DFT results

Q: What does r2SCAN+rVV10 give for Bi2MoO6 (110) (Pca21) covered by Al (100) (Fm-3m)?
A: The closest atomic contact across the interface is 1.78 Å and the interface dipole is 0.24 eV.

Task: estimate the HSE06+SOC result for the Si/Ge0.125Si0.875 interface, strained to Si0.25Ge0.75 (001).
Answer: conduction-band edge of Ge0.125Si0.875 above that of Si 0.097 eV, valence-band edge of Si above that of Ge0.125Si0.875 -0.063 eV, calculated band gap of Si 0.627 eV and calculated band gap of Ge0.125Si0.875 0.662 eV